Simulation summary

| Formula | Functional | Remark | ΔH_rxn at 298 K [kJ/mol] |
|---|---|---|---|
| gas-phase ligand-exchange reaction CrO2Cl2 + SiH2I2 → CrO2ClI + SiH2ClI | PBE0-D3(BJ)//ωB97X-D3(BJ) | not checked against measurements | -23.6 |
| gas-phase reaction of IrCl3 with CH3CH2I giving the oxidative-addition product Ir(C2H5)Cl3I | CCSD(T)//ωB97X-D3(BJ) | the same calculation in ωB97M-V missed its lab check on transition metals' reaction enthalpies; strong spin-orbit coupling is left out; the path may end in a higher isomer of the product | -108.7 |